DFT results

[TM] tantalum disulfide (TaS2) (R-3m, no. 166): mean density of states in a window of roughly ±0.2 eV centred on EF = 0.537 states/eV per atom, average band velocity magnitude at EF = 4.969 10⁵ m/s
[vdW-DF2] RuPtGa2 (P4/mmm, no. 123): mean density of states in a window of roughly ±0.2 eV centred on EF = 0.306 states/eV per atom